transition-state theory on rev-vdW-DF2//r²SCAN+rVV10 predicts that the reaction C11H19O2* + H2O → Hthd + OH* at a full inhibitor layer of 2,2,6,6-tetramethyl-3,5-heptanedione (enol) (bound by Hthd + OH* → C11H19O2* + H2O; 1.4 per nm²) on amorphous SiO₂ surface with an OH density of 4.1 nm⁻² (surface cell area 1.45 nm², p = 10 Pa) (remark: r2SCAN+rVV10 missed its lab check on layers' densities and losses; one patch of a glass that a learned potential made; the loss may only thin the layer; the reference surface relaxed to a lower form; the slab has a lower form) has a log10(net TOF / s⁻¹) at 150 °C, without competing reactions of -8.6, a log10(net TOF / s⁻¹) at 250 °C, without competing reactions of -6.9, a log10(net TOF / s⁻¹) at 350 °C, without competing reactions of -5.7 and a log10(net TOF / s⁻¹) at 450 °C, without competing reactions of -4.9.

transition-state theory on rev-vdW-DF2//r²SCAN+rVV10 predicts that the reaction N-H* + Ru(tmm)(CO)3 → N-Ru(CO)3(tmm·H)* (Ru(tmm)(CO)3 = tricarbonyl(trimethylenemethane)ruthenium) at a full inhibitor layer of butylamine (bound by BuNH2 → C4H11N*; 1.7 per nm²), less one molecule per cell, on a-Si₃N₄ with 4.3 NH₂/nm² and 4.3 NH/nm² (surface cell area 1.16 nm², p = 10 Pa) (remark: not checked against measurements; a lower path may exist; from a constrained structure, not a true saddle; its edge-sharing tetrahedra may be unusually reactive; one patch of a glass that a learned potential made; the product can fall back, so it assumes a further step that takes 1 s; the slab has a lower form; the true top may be higher; with estimated vibrations) has a log10(net TOF / s⁻¹) at 150 °C, without competing reactions of -13.9, a log10(net TOF / s⁻¹) at 250 °C, without competing reactions of -13.8 and a log10(net TOF / s⁻¹) at 350 °C, without competing reactions of -13.8.